a ferroelectric Pca2_1 HfO2(001) film sandwiched between Mo(110) electrodes under short-circuit conditions (8 cation planes thick, bcc Mo strained to fit the film, abrupt single-domain model, polarization counted from cubic fluorite, with 1/2 O added and 1/2 H added for each outermost cation at its top interface, polarized toward the top interface, planes counted from the interface that the polarization points away from) was studied in r2SCAN+rVV10 (remark: not checked against measurements), where its layer-resolved out-of-plane cation–anion polar shift (cation layer 8) equals 0.29 Å.